{"compound": "Hf₂GaSb₃", "space_group": "No. 115", "system": "under an applied pressure of 1.5 GPa", "method": "PET-MAD-S 1.6 (machine-learned potential)", "lowest optical phonon at the zone centre (negative if imaginary) [cm⁻¹]": 70.08}
{"compound": "MgNi₃Ag₂", "space_group": "No. 164", "system": "constrained to the MgPd₃Ag₂ lattice", "method": "GGA-PBEsol", "lowest optical phonon at the zone centre (negative if imaginary) [cm⁻¹]": 61.98}
{"compound": "CaAgBi", "space_group": "No. 216", "method": "PET-OMAD-S (machine-learned potential)", "lowest optical phonon at the zone centre (negative if imaginary) [cm⁻¹]": 106.2}
{"compound": "Be₂CdZn₂S₅", "space_group": "No. 160", "system": "under an applied pressure of 4 GPa", "method": "r2SCAN meta-GGA", "lowest optical phonon at the zone centre (negative if imaginary) [cm⁻¹]": 39.74, "mean electronic relative permittivity": 5.349, "long-wavelength refractive index (mean over directions)": 2.313, "birefringence (extraordinary less ordinary index)": 0.077}
{"compound": "Ca2CdNSb", "space_group": "P4/mmm", "system": "on the lattice of Ca2ZnNSb", "method": "HSE06 hybrid DFT", "lowest optical phonon at the zone centre (negative if imaginary) [cm⁻¹]": -46.70}
{"compound": "HfTiMnPd", "space_group": "No. 99", "method": "r2SCAN meta-GGA", "lowest optical phonon at the zone centre (negative if imaginary) [cm⁻¹]": 106.9}
{"compound": "ZrPd2Ga", "space_group": "Fm-3m", "method": "r2SCAN meta-GGA", "lowest optical phonon at the zone centre (negative if imaginary) [cm⁻¹]": 72.77}
{"compound": "GdCuOSe", "space_group": "No. 129", "system": "uniaxial strain ε = +0.75% along [100]", "method": "MACE-MPA-0 (machine-learned potential)", "lowest optical phonon at the zone centre (negative if imaginary) [cm⁻¹]": 41.04}
{"compound": "NaInSeTe", "space_group": "No. 160", "method": "PET-OMat-S (machine-learned potential)", "lowest optical phonon at the zone centre (negative if imaginary) [cm⁻¹]": 34.44}
{"compound": "CsAcSe₂", "space_group": "No. 194", "system": "-0.8% equibiaxial strain in (11-20)", "method": "r2SCAN meta-GGA", "lowest optical phonon at the zone centre (negative if imaginary) [cm⁻¹]": 26.32, "mean electronic relative permittivity": 4.491, "long-wavelength refractive index (mean over directions)": 2.119}
{"compound": "MgHg₂S₃", "space_group": "No. 156", "method": "HSE06 hybrid DFT", "lowest optical phonon at the zone centre (negative if imaginary) [cm⁻¹]": 21.05}
{"compound": "In₂P₂S₂Te₅Se", "space_group": "No. 1", "system": "uniaxial strain ε = +1% along [010]", "method": "GGA-PBEsol", "lowest optical phonon at the zone centre (negative if imaginary) [cm⁻¹]": 26.18}